Crystal; Space group; Case; Functional; Remark; Result
monoclinic ZrO2; P21/c; Mg on Zr's site next to Nb on Zr's site, charge -1; r2SCAN meta-GGA; such values missed their lab check, which had only other elements; "initial-state Zr 3d binding-energy shift from the perfect crystal (one atom 2.7 Å from the defect's centre) -0.18 eV; initial-state Zr 3d binding-energy shift from the perfect crystal (one atom 4.3 Å from the defect's centre) -0.31 eV"
HfZrO4; Pc; Ag on Hf's site, polar orthorhombic phase, Hf and Zr in alternate (001) planes, charge -1; r2SCAN meta-GGA; such values missed their lab check, which had only other elements; "initial-state Zr 3d binding-energy shift from the perfect crystal (one atom 3.3 Å from the defect's centre) -0.24 eV; initial-state Zr 3d binding-energy shift from the perfect crystal (one atom 3.4 Å from the defect's centre) -0.08 eV; initial-state Zr 3d binding-energy shift from the perfect crystal (one atom 3.5 Å from the defect's centre) -0.09 eV; initial-state Hf 4f binding-energy shift from the perfect crystal (one atom 3.6 Å from the defect's centre) -0.24 eV; initial-state Zr 3d binding-energy shift from the perfect crystal (one atom 3.6 Å from the defect's centre, the lower in value of 2 sorts there) -0.40 eV; initial-state Zr 3d binding-energy shift from the perfect crystal (one atom 3.6 Å from the defect's centre, the higher in value of 2 sorts there) -0.31 eV"